{"compound": "hydroxyl-covered monoclinic HfO2(001) with a bridging OH density of 7.6 × 10¹⁴ cm⁻²", "system": "Hf atom (in C3H8HfN; bonded to N, and to 4 O of the surface) of the adsorbed product of the step O-H* + (O)2Hf(NEtMe)2* → (O)3Hf(NEtMe)* + HNEtMe (earlier: Hf(NEtMe)4 binds at O-H and loses NEtMe as HNEtMe, then the grafted group loses NEtMe as HNEtMe to another O-H), coverage 0.95 per nm²", "method": "r2SCAN ΔSCF on r2SCAN+rVV10 geometries", "remark": "not checked against measurements; the product may have lower forms; less sure for a transition metal in a compound", "Hf 4f7/2 binding energy shift relative to Hf bonded to 4 N in gas-phase Hf(NEtMe)4 [eV]": 0.85, "initial-state effect on the Hf 4f7/2 BE shift, referenced to Hf with 4 N neighbours in gas-phase tetrakis(ethylmethylamido)hafnium [eV]": 1.47, "screening contribution to the Hf 4f7/2 binding-energy shift relative to gas-phase tetrakis(ethylmethylamido)hafnium (Hf bonded to 4 N) [eV]": -0.62}